{"formula": "otherwise clean InN(10-10)", "case": "reaction GaCl2* + H* → GaCl* + HCl(g) (elimination from an adsorbed fragment; the group's Cl leaves with the other site's H) at two bonded surface atoms (In-H and N-GaCl2), 1.61 nm² cell", "xc": "r2SCAN+rVV10", "remark": "the saddle covers only part of the step; the surface rearranged as it relaxed", "net charge of the reacting In atom from Bader analysis of the transition state [e]": 1.50, "net charge of the reacting H atom from Bader analysis of the transition state [e]": -0.44, "net charge of the reacting Ga atom from Bader analysis of the transition state [e]": 1.56, "net charge of the reacting Cl atom from Bader analysis of the transition state [e]": -0.63}